DFT results

With r2SCAN with spin–orbit coupling, we obtain for BaIn₂ (No. 74) (crystal structure from r²SCAN, cell edges a, b, c in order of increasing length) a resistivity–mean free path product for transport along a, constant-λ approximation of 44.4 ×10⁻¹⁶ Ω m², a resistivity–mean free path product for transport along b, constant-λ approximation of 85.8 ×10⁻¹⁶ Ω m², a ρ₀λ product along c (constant mean free path approximation) of 73.6 ×10⁻¹⁶ Ω m² and a ρ0λ from the directionally averaged conductivity in the constant-mean-free-path approximation of 62.8 ×10⁻¹⁶ Ω m².
Calculations on gaseous RhCl(OH) (name: chloro(hydroxo)rhodium) with binary-encounter-Bethe (BEB) theory on Hartree-Fock orbitals with an ωB97M-V threshold (remark: not checked against measurements; Hartree-Fock's electronic state may differ from DFT's) yield a maximum total electron ionization cross section σ_max of 9.69 Å² and an E(σ_max) for electron-impact ionization of 82 eV.
Calculations on the gas-phase reaction Al(hmds)3 → Al(hmds)2 + hmds (hmds: bis(trimethylsilyl)amido) with a collision-limit estimate on ωB97M(2)//PBE0-D3(BJ) (remark: not checked against measurements) yield a log10(k∞,max/s⁻¹) at 200 °C of -27.7, a log10(k∞,max/s⁻¹) at 300 °C of -18.7 and a log10(k∞,max/s⁻¹) at 400 °C of -12.3.
Calculations on the complexation of [WO₂(OH)₂(H₂O)₂] by Cl⁻ in water that consumes H⁺ and yields [WO₂Cl(OH)(H₂O)₂] plus H₂O with DLPNO-CCSD(T)/CBS//B3LYP-D4 plus ωB97M-V/SMD solvation with no outer waters and a literature proton hydration energy (remark: not checked against measurements, and ωB97M-V/SMD's mean absolute error on binding constants is 8.1 log units) yield a decadic logarithm of Keq at 25 °C of 6.9.
With r2SCAN on r2SCAN+rVV10 geometries, we obtain for adsorbed atomic O on Ru(0001)-p(2×2)-O (θ = 1/4, hcp sites) (surface coverage 0.99 nm⁻²) (remark: a bond of the surface opens) an electron work function (EWF) with adsorbate of 5.41 eV.
Calculations on a C atom (bonded to 2 O and C) of intact adsorbed acetic acid on dried amorphous SiO₂ substrate with exposed, strained silicon sites and 1.4 × 10¹⁴ free OH groups per cm² (surface coverage 0.69 nm⁻²) with PBEsol ΔSCF on r2SCAN+rVV10 geometries (remark: not checked against measurements; one small patch, and a learned potential made the glass; the surface is metastable, as it has a lower form; at best metastable, as a reacted form is lower; less sure, as electrons probably drifted into a level that the hole pulls down) yield a ΔBE(C 1s) vs. C bonded to 2 O and C in AcOH(g) of 0.89 eV.
With rev-vdW-DF2, we obtain for VSi₂(10-10) (No. 180) (outer planes as cut: Si/V2/Si/Si2 at depths of 0.0/0.7/1.4/2.0 Å) (remark: not checked against measurements) a vacuum work function of 4.53 eV. Measurements on VSi2 (P6222) find a work function of 3.2 eV (298 K).
Calculations on an O atom (neighbours Ga at 1.80 Å (which has 4 O), Zn at 1.86 Å (4 O), Zn at 1.94 Å (4 O); 2.52 Å from the defect) at an O vacancy (charge +2; the missing O was bonded to 1 In, 1 Ga and 1 Zn; nearest metals In at 1.7 Å, Zn at 2.1 Å, Zn at 3.0 Å, Ga at 3.1 Å and Ga at 3.4 Å) in amorphous InGaZnO4 with r2SCAN ΔSCF (remark: not checked against measurements; a learned potential made the glass; includes a lasting rearrangement of the glass; without the cell's charged background, about 0.2 eV higher per unit of positive charge) yield an O 1s BE shift vs. mean O BE of the defect-free film of -0.04 eV.
With ωB97M-V//ωB97X-D3(BJ), we obtain for the gas-phase dissociative electron attachment e⁻ + Rh(hfac)(C2H4) → Rh(C2H4) + hfac⁻ (hfac: hexafluoroacetylacetonato) (remark: not checked against measurements) a thermodynamic threshold (T = 0 K) of -0.31 eV.
Calculations on a silicon vacancy (V_Si) in 3C-SiC (No. 216) (spin state with total moment 0 μB for defect charge 0 and 1 μB for defect charge -1, metastable form of the defect at charge -1) with DD-r2SCAN (remark: the spin is unsure; may be a broken-symmetry spin state) yield an acceptor level (-/0) above Ev of 1.81 eV and an acceptor level (-/0) below Ec of 0.79 eV.
Calculations on dissociative electron attachment to gas-phase TaS producing Ta⁻ and S with ωB97M-V//ωB97X-D3(BJ) (remark: not checked against measurements; includes a large, rough spin-orbit shift; a ground state's spin is unsure; an atom's spin-orbit lowering may be too small) yield a thermodynamic threshold (T = 0 K) of 5.45 eV.
Calculations on NiAl (CsCl structure) Σ3 (112)[1-10] STGB containing Mn substituted for Al (1.24 solutes per nm² of boundary) with r2SCAN + Landauer transport (remark: this method missed its lab check on pure metals' clean boundaries; what a magnetic solute adds depends strongly on the functional; may not be converged) yield a change in specific resistance relative to the clean grain boundary of 0.047 fΩ m², a resistance–area product (RA) of 0.338 fΩ m², an average probability of electron reflection of 26.1 % and a Landauer conductance divided by cross-sectional area of 0.7736 ×10¹⁵ S/m².
Calculations on a chromium dopant on a gallium site (Cr_Ga) in GaN (defect conc. 1E20/cm3, q = +1, 2 unpaired e⁻, excl. free-carrier scattering) with r2SCAN + T-matrix and Boltzmann transport (remark: this method missed its lab check on dopants that give free carriers; the defect's scattering is probably a little low; leaves out scattering by the defect's spin or reorientation; the change in the bonds probably reaches beyond the atoms calculated) yield a mean phonon relaxation rate due to defect scattering at 1 THz of 0.010 ns⁻¹, a mean phonon relaxation rate due to defect scattering at 1.5 THz of 0.057 ns⁻¹, a mean phonon relaxation rate due to defect scattering at 2 THz of 0.20 ns⁻¹, a mean phonon relaxation rate due to defect scattering at 3 THz of 1.1 ns⁻¹, a mean phonon relaxation rate due to defect scattering at 4 THz of 4.1 ns⁻¹ and a mean phonon relaxation rate due to defect scattering at 6 THz of 20 ns⁻¹.
Calculations on the aqueous oxidation of the Si-H bond of Si(GeH3)2(OH)-H (a cluster model of SiGe) by peracetic acid (3 further explicit waters, etchant at 1 mol/L, multistep oxidation) with r2SCAN-D4/SMD//B3LYP-D4 (remark: this method missed its lab check) yield an activation free energy at 25 °C (largest rise from the reactants or any earlier minimum) of 57.5 kJ mol⁻¹ and a log10 of the reaction rate per bond in 1/s from the Eyring equation at 25 °C with 1 M etchant of 2.7.
Calculations on the reaction AlH(N(CH3)2)2* → Al(N(CH3)2)2* + H* on Al/Co-terminated CoAl(110) with optB88-vdW//rev-vdW-DF2 (remark: the same calculation in rev-vdW-DF2 missed its lab check) yield an activation energy from the adsorbed reactant of 0.11 eV and an apparent activation energy relative to the gas-phase reactant of -3.16 eV.
With HISS, we obtain for a regular Ga-O bond near the interface of amorphous Al2O3 on amorphous InGaZnO4 (2.3 Å into the amorphous InGaZnO4 from interface 1, total charge 0, reaction: among the atoms of Ga-O + HF, a step that breaks Ga-O and O-H and forms O-H) (remark: one path at one site in one model; a more direct path may be much lower; not checked against measurements) a ΔETS vs. neutral site + HF(g) of 0.38 eV.
With DFT-PBEsol, we obtain for sub-stoichiometric tetragonal HfO₂ (P42/nmc) with 1.56% uncompensated vacancies on O sites (pseudomorphic to the polar phase's (001) plane biaxially strained by -2%, adopting its own minimum-energy orientation, Hf₃₂O₆₃ cell) (remark: not checked against measurements) an ε∞ (mean) of 5.36.
Calculations on rocksalt GaN co-doped with 2.08% Mg on the cation sublattice and 2.08% O on the anion sublattice (0 GPa, Ga₄₇MgN₄₇O quasirandom supercell, single configuration) with DFT-r2SCAN (remark: not checked against measurements) yield a unit-cell edge length a of 4.220 Å.
Calculations on the C₂H₅NO₂ molecule in water (singlet, protonated at O on N and amide N; ligand, in any protonation state: acetohydroxamate) with B3LYP-D4/C-PCM with no outer waters yield a r(O–H) for the most positive H of 0.982 Å and a zero-point vibrational energy (ZPVE) of 201.1 kJ mol⁻¹.
With ωB97M-V//ωB97X-D3(BJ), we obtain for the gas-phase fragmentation of the rearranged SiClBrI₂⁺ cation to I⁺ and neutral SiClBrI (remark: not checked against measurements) a dissociation energy (T = 0 K) of 3.85 eV.
Calculations on N trapped at a vacancy in Ir (Fm-3m) (N next to 3 Ir, including the vacancy's formation, N taken from NH3 with release of H2) with PBEsol on rescaled r2SCAN geometries (remark: not checked against measurements) yield a solution energy E_sol excluding zero-point energy of 4.91 eV and a solution energy including r2SCAN zero-point energy of 4.50 eV.
Calculations on an O atom (bonded to 2 In and 2 Ga; 3.64 Å from the defect) at an O vacancy (charge 0; the missing O was bonded to 3 Ga; nearest metals Ga at 1.5 Å, Ga at 1.6 Å, Ga at 2.3 Å, In at 3.1 Å and Ga at 3.4 Å) in non-crystalline In-Ga oxide of metal composition In:Ga = 1:5 with LAK on r2SCAN geometries (remark: such values missed their lab check; a learned potential made the glass; the sign means little, as η is near 1) yield an electric quadrupole coupling constant C_Q of the O-17 nucleus of -1.75 MHz.
Calculations on a shorted capacitor of tetragonal (P4mm) KNbO3 (001) between Au(001) electrodes (17 cation planes thick, ending in NbO2, fcc Au strained to fit the film, abrupt single-domain model) with r2SCAN+rVV10 (remark: not checked against measurements; sensitive to the k-mesh; carriers spilled into the film in r2SCAN+rVV10, so barriers and fields reflect a pinned band edge, not the interface) yield an E⊥ in the film (normal to the film plane, negative if opposing P) of -0.1 MV/cm.
With r2SCAN+rVV10, we obtain for the ligand transfer F* + Al(CH3)3 → CH3* + AlF(CH3)2, which hands CH3 to a top Ga atom (originally bonded to 3 F and 2 O) on fluorinated β-Ga₂O₃(010) with 11.6×10¹⁴ F/cm² (1.37 nm² supercell) (remark: the surface is metastable, as it has a lower form) a new C–Ga bond length in the product of 1.92 Å.